Calculated properties

B2GP-PLYP-D3(BJ)//ωB97X-D3(BJ) predicts that the gas-phase dissociative electron attachment e⁻ + Cr(CO)5(PH3) → Cr(CO)5⁻ + PH3 (remark: not checked against measurements; the double hybrid and the other functionals disagree; spin-contaminated) has a thermochemical threshold energy at 0 K of 0.12 eV.
ωB97M-V//ωB97X-D3(BJ) predicts that the gas-phase reaction e + MgCl(NiPr₂) → NiPr₂⁺ + MgCl⁻ + e (ion-pair formation, rearranged cation) (remark: not checked against measurements) has a thermochemical threshold energy at 0 K of 6.10 eV.
ωB97M-V//ωB97X-D3(BJ) predicts that the gas-phase dissociative ionization e⁻ + ZnEt(NMe2) → ZnEt + NMe2⁺ (rearranged) + 2 e⁻ (remark: not checked against measurements) has a thermochemical threshold energy at 0 K of 8.65 eV.
ωB97M-V//ωB97X-D3(BJ) predicts that the gas-phase dissociative ionization e⁻ + ZnCl(NMe2) → ZnCl + NMe2⁺ (rearranged) + 2 e⁻ (remark: not checked against measurements) has a thermochemical threshold energy at 0 K of 8.58 eV.
ωB97M-V//ωB97X-D3(BJ) predicts that the gas-phase dissociative electron attachment e⁻ + YCl2(NHtBu) → YCl2 + NHtBu⁻ (remark: not checked against measurements) has a thermochemical threshold energy at 0 K of 3.41 eV.
ωB97M-V//ωB97X-D3(BJ) predicts that the gas-phase ion-pair formation e⁻ + In(NH2)(NHtBu)2 → In(NHtBu)2⁺ + NH2⁻ + e⁻ (remark: not checked against measurements) has a thermochemical threshold energy at 0 K of 8.35 eV.
B2GP-PLYP-D3(BJ)//ωB97X-D3(BJ) predicts that the gas-phase ion-pair formation e⁻ + TeCl(OSiMe3) → Te(OSiMe3)⁺ + Cl⁻ + e⁻ (remark: not checked against measurements) has a thermochemical threshold energy at 0 K of 6.96 eV.
r2SCAN-D4//ωB97X-D3(BJ) predicts that the gas-phase ion-pair formation e⁻ + TiF3(NMe2) → TiF3⁻ + NMe2⁺ (rearranged) + e⁻ (remark: not checked against measurements) has a thermochemical threshold energy at 0 K of 8.41 eV.
r2SCAN-D4//ωB97X-D3(BJ) predicts that the gas-phase dissociative electron attachment e⁻ + Sc(NEtMe)2(OH) → Sc(NEtMe)2 + OH⁻ (remark: not checked against measurements) has a thermochemical threshold energy at 0 K of 3.78 eV.
B2GP-PLYP-D3(BJ)//ωB97X-D3(BJ) gives the gas-phase dissociative ionization e⁻ + Sn(hmds)(OH) → Sn(hmds)⁺ + OH + 2 e⁻ (hmds: bis(trimethylsilyl)amido) (remark: not checked against measurements) a thermochemical threshold energy at 0 K of 9.66 eV.
B2GP-PLYP-D3(BJ)//ωB97X-D3(BJ) gives the gas-phase dissociative electron attachment e⁻ + SbMe2(NEtMe) → SbMe(NEtMe) + CH3⁻ (remark: not checked against measurements) a thermochemical threshold energy at 0 K of 2.42 eV.
PBE0-D3(BJ)//ωB97X-D3(BJ) predicts that the gas-phase dissociative ionization e⁻ + SeCl(OtBu) → Se(OtBu)⁺ + Cl + 2 e⁻ (remark: not checked against measurements) has a thermochemical threshold energy at 0 K of 10.82 eV.
CCSD(T)//ωB97X-D3(BJ) gives the gas-phase ion-pair formation e⁻ + GaMe(Me-amd) → GaMe⁺ + Me-amd⁻ + e⁻ (Me-amd: N,N'-dimethylacetamidinato) (remark: not checked against measurements) a thermochemical threshold energy at 0 K of 8.46 eV.
ωB97M-V//ωB97X-D3(BJ) gives the gas-phase dissociative electron attachment e⁻ + LaCl2(NEt2) → LaCl(NEt2)⁻ (rearranged) + Cl (remark: not checked against measurements) a thermochemical threshold energy at 0 K of 4.57 eV.
r2SCAN-D4//ωB97X-D3(BJ) predicts that the gas-phase dissociative ionization e⁻ + TaCl4(SMe) → TaCl4 + SMe⁺ (rearranged) + 2 e⁻ (remark: not checked against measurements) has a thermochemical threshold energy at 0 K of 10.78 eV.
r2SCAN-D4//ωB97X-D3(BJ) gives the gas-phase dissociative ionization e⁻ + V(NtBu)Br3 → V(NtBu)Br2 + Br⁺ + 2 e⁻ (remark: not checked against measurements; the double hybrid and the other functionals disagree) a thermochemical threshold energy at 0 K of 15.03 eV.
ωB97M-V//ωB97X-D3(BJ) predicts that the gas-phase dissociative electron attachment e⁻ + CoCp(CO)(thf) → Co(CO)(thf)⁻ (as loosely held pieces) + Cp (thf: tetrahydrofuran) (remark: not checked against measurements; a ground state's spin is unsure; spin-contaminated) has a thermochemical threshold energy at 0 K of 3.43 eV.
B2GP-PLYP-D3(BJ)//ωB97X-D3(BJ) predicts that the gas-phase dissociative electron attachment e⁻ + Si(OMe)3(acac) → Si(OMe)3 + acac⁻ (acac: acetylacetonato) (remark: not checked against measurements) has a thermochemical threshold energy at 0 K of 1.63 eV.
B2GP-PLYP-D3(BJ)//ωB97X-D3(BJ) gives the gas-phase dissociative ionization e⁻ + Pt(CO)3(PMe3) → Pt(CO)2(PMe3)⁺ + CO + 2 e⁻ (remark: not checked against measurements) a thermochemical threshold energy at 0 K of 7.94 eV.
PBE0-D3(BJ)//ωB97X-D3(BJ) gives the gas-phase dissociative electron attachment e⁻ + Sn(hmds)(OH) → Sn(OH)⁻ + hmds (hmds: bis(trimethylsilyl)amido) (remark: not checked against measurements) a thermochemical threshold energy at 0 K of 2.52 eV.
CCSD(T)//ωB97X-D3(BJ) gives the gas-phase dissociative electron attachment e⁻ + AlCl(NMe2)2 → AlCl(NMe2) + NMe2⁻ (remark: not checked against measurements) a thermochemical threshold energy at 0 K of 3.45 eV.
ωB97M-V//ωB97X-D3(BJ) predicts that the gas-phase dissociative electron attachment e⁻ + ZrH(iPr)3 → ZrH(iPr)2⁻ (rearranged) + iPr (remark: not checked against measurements; a ground state's spin is unsure) has a thermochemical threshold energy at 0 K of 2.46 eV.
r2SCAN-D4//ωB97X-D3(BJ) predicts that the gas-phase dissociative electron attachment e⁻ + V(NtBu)H3 → V(NtBu)H2⁻ + H (remark: not checked against measurements) has a thermochemical threshold energy at 0 K of 1.02 eV.
PBE0-D3(BJ)//ωB97X-D3(BJ) predicts that the gas-phase ion-pair formation e⁻ + Cr(CO)4(PMe3) → Cr(CO)3(PMe3)⁻ + CO⁺ + e⁻ (remark: not checked against measurements; a ground state's spin is unsure) has a thermochemical threshold energy at 0 K of 14.85 eV.
r2SCAN-D4//ωB97X-D3(BJ) predicts that the gas-phase dissociative electron attachment e⁻ + Y(OH)(OiPr)2 → Y(OiPr)2 + OH⁻ (remark: not checked against measurements) has a thermochemical threshold energy at 0 K of 3.47 eV.
CCSD(T)//ωB97X-D3(BJ) gives the gas-phase dissociative ionization e⁻ + ScCl3(NHMe2) → ScCl2(NHMe2)⁺ + Cl + 2 e⁻ (remark: not checked against measurements) a thermochemical threshold energy at 0 K of 11.42 eV.
r2SCAN-D4//ωB97X-D3(BJ) gives the gas-phase dissociative ionization e⁻ + NbCl5(PMe3) → NbCl5⁺ + PMe3 + 2 e⁻ (remark: not checked against measurements) a thermochemical threshold energy at 0 K of 11.28 eV.
B2GP-PLYP-D3(BJ)//ωB97X-D3(BJ) gives the gas-phase ion-pair formation e⁻ + AsH2(NiPr2) → AsH(NiPr2)⁺ + H⁻ + e⁻ (remark: not checked against measurements) a thermochemical threshold energy at 0 K of 8.50 eV.
r2SCAN-D4//ωB97X-D3(BJ) predicts that the gas-phase dissociative ionization e⁻ + RhCp(NCMe) → RhCp⁺ + MeCN + 2 e⁻ (NCMe: acetonitrile) (remark: not checked against measurements) has a thermochemical threshold energy at 0 K of 8.40 eV.
PBE0-D3(BJ)//ωB97X-D3(BJ) gives the gas-phase dissociative ionization e⁻ + Se(NH2)(NEt2) → Se(NEt2)⁺ + NH2 + 2 e⁻ (remark: not checked against measurements) a thermochemical threshold energy at 0 K of 9.64 eV.
PBE0-D3(BJ)//ωB97X-D3(BJ) predicts that the gas-phase dissociative ionization e⁻ + ScCl2(OSiMe3) → ScCl2⁺ + OSiMe3 + 2 e⁻ (remark: not checked against measurements) has a thermochemical threshold energy at 0 K of 12.77 eV.
PBE0-D3(BJ)//ωB97X-D3(BJ) gives the gas-phase dissociative ionization e⁻ + Co(CO)(NO)(py) → Co(CO)(py) + NO⁺ + 2 e⁻ (py: pyridine) (remark: not checked against measurements) a thermochemical threshold energy at 0 K of 11.38 eV.